| Compound | Space group | Case | Theory | Remark | Average electron effective mass [m0] |
|---|---|---|---|---|---|
| Ca₂ZnNSb | P2₁/m | - | MGGAC | - | 0.67 |
| AgCa₂GaTe₄ | I4̄2m | - | r²SCAN | - | 0.22 |
| BaMgF4 | Cmcm | +3% uniaxial strain along [010], other dimensions held | GGA-PBEsol | - | 0.51 |
| Cs₂Na₂ZrSe₄ | C222 | - | r²SCAN | - | 1.50 |
| C₄O₂Se₄ | P2₁/c | (010) biaxial strain, ε = +0.75% | r2SCAN+D4 | - | 2.36 |
| CaIn₂GeCl₆ | R3 | - | HSE06 | - | 0.84 |
| WMoS₂Se₂ | P6̄m2 | - | LDA | - | 0.61 |
| LiNbO3-type ZnSnO₃ | - | uniaxial ε_[11̄00] = +3.6%, ε⊥ = 0 | WC | - | 0.17 |
| CsRbO₂ | C2 | 62% unlike-species pairs, C2 ordering | TASK | doubtful | 1.15 |
| Sn₄H₈N₂S₂ | C2/c | (001) biaxial strain, ε = +2% | r²SCAN | - | 0.68 |
| C₆H₆BFO₂ | P2₁/c | +2% biaxial strain in (010), no Poisson relaxation | r²SCAN | doubtful | 3.21 |
| Ag₃ZrF₇ | R3m | - | LDA | - | 0.62 |
| C₁₈H₁₀F₃NO₆S₄ | P1̄ | external pressure of 1 GPa | LDA | - | 5.96 |
| SnGeSe₂ | Pmn2₁ | - | rev-vdW-DF2 | doubtful | 0.24 |
| Bi₂WO₆ | Aea2 | - | GGA-PBEsol | doubtful | 1.34 |
| LaYCu₂O₄ | P3̄m1 | - | LDA | - | 0.83 |